First-principles data

With r2SCAN+rVV10, we obtain for the ligand transfer F* + Al(CH3)3 → CH3* + AlF(CH3)2, which hands CH3 to a top Al atom (originally bonded to 2 O and 2 F) on amorphous Al2O3 (7.2 F nm⁻²) (1.11 nm² surface cell) (remark: one patch of a glass that a learned potential made; the surface is metastable, as it has a lower form) a bond length of the newly formed C–Al bond in the product state of 1.92 angstrom.